Calculated properties

W2MoGe2Si4(0 1 0) surface in Imm2, slab thickness = 19.6 Å by r2SCAN meta-GGA => electron work function 4.93 eV
Nb2Mn(0001) surface in P-3m1, slab thickness = 8.5 Å by DFT-LDA (remark: doubtful) => electron work function 3.86 eV